Calculated properties

Crystal  Space group  Theory  ΔEf [eV per atom]
trigonal SrNiTeO6  P312  RPA@r2SCAN  -1.62
orthorhombic Be2Cd3SSe4  Imm2  r2SCAN  -0.79